Calculated properties

compound & case & functional & remark & k$_B$ T² d ln k/dT for the reaction from the adsorbed state at 250 °C [eV] & log k (base 10, k in s⁻¹) for the surface reaction from the adsorbed state at 250 °C & log10 k$_r$ (reverse reaction, k$_r$ in s⁻¹) at 250 °C & log10 of the reaction probability at 250 °C \\
\hline
amorphous SiO2 with 4.1 OH per nm², carrying the product of O-H* + Mo(PhEt)2 → O-Mo(PhEt)(PhEt·H)* & reaction Mo(PhEt)(PhEt·H)* + H2 → MoH(PhEt)* + PhEt·H2, 1.45 nm² cell, gas at 10 Pa & transition-state theory on rev-vdW-DF2//r2SCAN+rVV10 & not checked against measurements; a lower path may exist; one patch of a glass that a learned potential made; the precursor's own reaction is doubtful; the slab has a lower form; with estimated vibrations & 0.86 & 2.9 & 10.7 & -13.9 \\